| formula | system | method | remark | result |
|---|---|---|---|---|
| WOCl2* → WOCl* + Cl* on the Si-terminated tetragonal WSi2(112) surface | - | optB88-vdW//rev-vdW-DF2 | the same calculation in rev-vdW-DF2 missed its lab check | activation barrier from the adsorbed reactant 0.07 eV |
| amorphous InGaZnO4 with a low mass density of 4.75 g cm⁻³ | Ga atom (bonded to 4 O; 3.95 Å from the defect) at an O vacancy holding two H (charge 0; as two H on metals; the missing O was bonded to 1 In, 1 Ga and 1 Zn; nearest metals Ga at 2.0 Å, Zn at 2.2 Å, In at 2.2 Å, Ga at 3.0 Å and Zn at 3.7 Å) | r2SCAN | not checked against measurements; a learned potential made the glass; with the core hole its sign may differ | initial-state Ga 1s binding-energy shift (relative to its element's mean in the defect-free film) -0.24 eV; initial-state Ga 1s binding-energy shift (relative to the same atom without the defect) 0.01 eV |